InSb3Se2STe3, ultrathin sheet by PBE => ΔE_mix vs. isostructural 2D InSb3Se3Te3 and 2D InSb3S3Te3 3.074 meV per atom